Within DFT (r2SCAN), bulk GaN (P63mc) in which tin occupies 2.78% of the nitrogen positions (impurity density 1.2×10²¹ cm⁻³) (periodic dopants in the neutral charge state, lattice vectors of the r2SCAN-relaxed undoped host, spin-orbit effects omitted) (remark: not checked against measurements) is found to have a theoretical mean energy of the lowest minority-spin Sn p level in the gap (above the valence band edge) of 1.38 eV, a theoretical bottom of the lowest minority-spin Sn p level in the gap (above the valence band edge) of 1.27 eV, a theoretical top of the lowest minority-spin Sn p level in the gap (above the valence band edge) of 1.52 eV, a filling of the lowest minority-spin Sn p level in the gap of 100 % and a share on Sn of the lowest minority-spin Sn p level in the gap of 34 %.